Q: What does r²SCAN give for a Zn atom (neighbours O at 2.02, 2.04, 2.10 and 2.11 Å; H at 1.76 Å; nearest metal Zn at 2.77 Å; 1.76 Å from the defect) at interstitial H (charge -1; as H on metal; nearest metals Zn at 1.8 Å, In at 2.0 Å, Zn at 2.1 Å, Ga at 3.1 Å and Ga at 3.4 Å) in a-InGaZnO₄ model prepared by cooling at 3 K/ps (remark: not checked against measurements; a learned potential made the glass; usually not the lowest form at this charge; includes a lasting rearrangement of the glass; without the cell's charged background, about 0.2 eV higher per unit of positive charge; with the core hole its sign may differ)?
A: The Zn 1s XPS binding energy shift (initial-state approximation) referenced to the mean of all Zn sites in the defect-free film is 0.24 eV and the initial-state chemical shift of the Zn 1s XPS binding energy from the same atom's defect-free value is -0.14 eV.